- monoclinic Mg<sub>9</sub>Te<sub>8</sub>S in #8, middle dopant pair: PBEsol+D3 (remark: doubtful: it includes the strain energy of another functional's geometry) pair interaction energy (negative = attractive) -0.097 eV